| compound | case | functional | remark | log10 of the rate of crossing the barrier in s⁻¹ (from the gas at 1 Torr, per free site, 400 °C) | log10 of the rate of crossing the barrier in s⁻¹ (from the gas at 1 Torr, per free site, 600 °C) | log10 of the rate of crossing the barrier in s⁻¹ (from the gas at 1 Torr, per free site, 800 °C) | log10 of the rate of crossing the barrier in s⁻¹ (from the gas at 1 Torr, per free site, 1000 °C) | log10 of the rate constant of crossing the barrier in s⁻¹ (from the adsorbed state, 400 °C) | log10 of the rate constant of crossing the barrier in s⁻¹ (from the adsorbed state, 600 °C) |
|---|---|---|---|---|---|---|---|---|---|
| otherwise Br-covered Si(001)-2×1 | reaction GeH4(g) → GeH3* + H* (dissociative adsorption) at the two atoms of one dimer (bare Si and bare Si), 2.36 nm² cell | transition-state theory on HSE06-D3(BJ)//r2SCAN+rVV10 with a CCSD(T) cluster correction | r2SCAN+rVV10 missed its lab check on barriers | 3.8 | 3.6 | 3.5 | 3.5 | 9.8 | 10.4 |